Calculated properties

Within transition-state theory on rev-vdW-DF2//r2SCAN+rVV10, the reaction MoOF4 → MoOF3* + F* (opening one of the surface's Si-O bonds) on amorphous SiO2 with 4.1 OH per nm² (1.45 nm² cell, gas at 10 Pa) (remark: this method missed its lab check on sticking probabilities; one patch of a glass that a learned potential made; the slab has a lower form; with estimated vibrations) is found to have a decadic logarithm of the rate coefficient in s⁻¹ for reaction out of the adsorbed state at 250 °C of 5.4. Within transition-state theory on HSE06-D3(BJ)//r2SCAN+rVV10, the reaction Mo(CO)6 → MoC6O6(NH2)* (in which the surface's Si-N bond parts, with what it took from the surface in brackets) at a full inhibitor layer of butanoic acid (bound by nPrCOOH + NH2* → C4H7O2* + NH3; 4.3 per nm²), less one molecule per cell, on a-Si3N4 with 4.3 NH2/nm² and 4.3 NH/nm² (1.16 nm² supercell, gas pressure 10 Pa) (remark: not checked against measurements; its edge-sharing tetrahedra may be unusually reactive; one patch of a glass that a learned potential made; the slab has a lower form; with estimated vibrations) is found to have a decadic logarithm of the rate coefficient in s⁻¹ for reaction out of the adsorbed state at 250 °C of -5.6.